First-principles data

At the r²SCAN level, tetragonal AgCu4Sr2Ge3 (P-4m2) shows a nearest neighbours (Cu–Ge) of 2.44 Å, a nearest neighbours (Cu–Ag) of 2.54 Å and a nearest neighbours (Sr–Cu) of 3.27 Å.

According to r²SCAN, cubic SnFeMnTi (F-43m) has a mean Bader basin volume (Ti) of 11.5 Å³, a mean Bader basin volume (Mn) of 14.5 Å³, a mean Bader basin volume (Fe) of 15.2 Å³ and a mean Bader basin volume (Sn) of 21.4 Å³.

At the r²SCAN level, hexagonal Zn2La (P-62m) shows an interband ε2 (0.5 eV) of 74, an interband ε2 (0.75 eV) of 53, an interband ε2 (1 eV) of 47, an interband ε2 (1.25 eV) of 45, an interband ε2 (1.5 eV) of 31 and an interband ε2 (2 eV) of 29.

At the r²SCAN level, cubic InCu4Ti (F-43m) shows a log moment slope with log volume of 2.14 and a hydrostatic bulk modulus of 136 GPa.

At the r2SCAN+U level, monoclinic MnAgF4 (P2_1/c) shows a bulk over shear modulus of 2.75, a longitudinal sound speed of 4.20 km/s, a transverse sound speed of 2.08 km/s, a mean sound speed of 2.34 km/s, a Debye temperature of 296 K and a minimum lattice thermal conductivity of 0.84 W/(m K).

According to r2SCAN+rVV10, tetragonal Pd4CaBa2Sb3 (P-4m2) has a density of 7.47 g/cm³.

At the r²SCAN level, orthorhombic GaMg2La (Cmcm) shows a reflectance (450 nm) of 66 %, a reflectance (550 nm) of 64 %, a reflectance (633 nm) of 64 % and a reflectance (650 nm) of 65 %.

At the r²SCAN level, Sc6RhZn2 (Immm) shows a states at the Fermi level of 0.73 per eV per atom.

At the r²SCAN level, rhombohedral K2HgSe2O6 (R-3m) shows a field gradient Vzz (O) of 12.8 ×10²¹ V/m², a field gradient's asymmetry (O) of 0.28, a quadrupole coupling size (O) of 7.92 MHz and a highest NQR line (O) of 2.34 MHz.

According to r2SCAN+rVV10, tetragonal HfIn2Br5Cl (I4mm) has a nearest neighbours (Hf–Cl) of 2.41 Å, a nearest neighbours (Hf–Br) of 2.60 Å and a nearest neighbours (In–Br) of 3.38 Å.

At the r²SCAN level, orthorhombic PdCuCs2O4 (Amm2) shows an electron mass (along b) of 11 m_e.

At the r²SCAN level, rhombohedral Ag3IrSc4 (R-3m) shows an interband ε2 (3 eV) of 9.1 and an interband ε2 (5 eV) of 8.1.

At the r²SCAN level, monoclinic RhCo5 (C2/m) shows a plasma frequency of 6.47 eV, a rms Fermi velocity of 4.69 ×10⁵ m/s, a resistivity times mean free path of 6.92 ×10⁻¹⁶ Ω m², a lowest plasma frequency of 6.28 eV, a highest plasma frequency of 6.73 eV and a resistivity times mean free path along best axis of 6.31 ×10⁻¹⁶ Ω m².

According to r2SCAN+rVV10, monoclinic C28H26N2O4Ti (C2) has an electrons per atom (filled shells, C 2p) of 2.8, a band centre from the valence band top (filled shells, C 2p) of -5.01 eV, an electrons per atom (filled shells, O 2p) of 4.4 and a band centre from the valence band top (filled shells, O 2p) of -4.80 eV.

According to HSE, orthorhombic Sn2ScY3C (Immm) has a calculated band gap of 0.00 eV.

At the r²SCAN level, Ba3Pd7In2 (R-3m) shows a resistivity times mean free path along worst axis of 32.1 ×10⁻¹⁶ Ω m².

At the r²SCAN level, orthorhombic Pt2IrV (Ama2) shows a net moment of 0.00 μB per atom.

At the r²SCAN level, orthorhombic Ir2RhMo (Ama2) shows a field gradient Vzz (Mo) of 2.59 ×10²¹ V/m², a field gradient's asymmetry (Mo) of 0.90, a quadrupole coupling size (Mo) of 1.38 MHz, a highest NQR line (Mo) of 0.370 MHz, a field gradient Vzz (Rh) of 0.94 ×10²¹ V/m² and a field gradient's asymmetry (Rh) of 0.77.

At the r2SCAN+rVV10 level, triclinic C7H13N3 (P-1) shows a shear modulus of 6.1 GPa, a Young's modulus of 15.5 GPa, a Poisson ratio of 0.27, a density of 1.33 g/cm³, a hydrostatic bulk modulus of 10.7 GPa and a universal anisotropy index of 2.6.

According to r²SCAN, hcp elemental gadolinium (P6_3/mmc) has a width of hyperbolic range of 0.00 eV and a mean interband ε2 from 800 to 2500 nm of 29.

According to r2SCAN+rVV10, C14H24LiP (P-1) has an energy of formation of -0.12 eV per atom.

At the r²SCAN level, ZnGa4Al15 (P4/mmm) shows a mean Bader charge (Zn) of -0.61 e, a mean Bader charge (Ga) of -0.88 e and a mean Bader charge (Al) of 0.28 e.

At the r²SCAN level, weberite-type La3TaO7 (Cmcm) shows a field gradient Vzz (Ta) of 12.6 ×10²¹ V/m², a field gradient's asymmetry (Ta) of 0.54, a quadrupole coupling size (Ta) of 967 MHz and a highest NQR line (Ta) of 201 MHz.

According to r²SCAN, orthorhombic Ir2Rh3Cr3 (Immm) has a magnetisation of 0.21 T and a spin polarisation at Fermi level of 10 %.